{"compound": "YNiSb", "space_group": "F-43m", "method": "PET-OMAD-S (machine-learned potential)", "B0 [GPa]": 96}
{"compound": "Ta3HfC4", "space_group": "I4/mmm, #139", "method": "PET-OMAD-S (machine-learned potential)", "B0 [GPa]": 290}
{"compound": "alpha-germanium telluride", "system": "(0001) in-plane biaxial strain of +1.2%", "expt.": "unstrained GeTe (R3m): bulk modulus 49.9 GPa", "method": "DFT-PBEsol", "B0 [GPa]": 42}
{"compound": "HfTaC2", "space_group": "P4/nmm, #129", "method": "MACE-MPA-0 (machine-learned potential)", "B0 [GPa]": 332}
{"compound": "K3NaMg4Sb4", "space_group": "I4mm, #107", "method": "PET-OMAD-S (machine-learned potential)", "B0 [GPa]": 24}
{"compound": "Al3PAs2", "space_group": "I-4m2, #119", "method": "PET-OMAD-S (machine-learned potential)", "B0 [GPa]": 72}
{"compound": "AlBN2", "space_group": "P-4m2, #115", "system": "(110) in-plane biaxial strain of +2%", "method": "DFT-PBEsol", "B0 [GPa]": 246}
{"compound": "SrGa4", "space_group": "Fmmm, #69", "method": "PET-OMAD-S (machine-learned potential)", "B0 [GPa]": 52}
{"compound": "InPS4", "space_group": "I-4", "method": "DFT-PBEsol", "B0 [GPa]": 21}
{"compound": "nickel selenide", "space_group": "P63/mmc, #194", "system": "at the lattice parameters of NiS", "method": "PET-OMat-S (machine-learned potential)", "B0 [GPa]": 227}
{"compound": "scandium phosphide", "space_group": "Fm-3m, #225", "system": "at the lattice parameters of ScAs", "method": "PET-OMat-S (machine-learned potential)", "B0 [GPa]": 64}
{"compound": "alpha-magnesium", "expt.": "bulk modulus 35.6 GPa (hcp, 298 K, annealed)", "method": "PET-MAD-S 1.6 (machine-learned potential)", "B0 [GPa]": 38}